DFT results

We ran DFT-PBEsol on EuRh2As2 [I4/mmm] and found that its ΔHf is -0.86 eV atom⁻¹.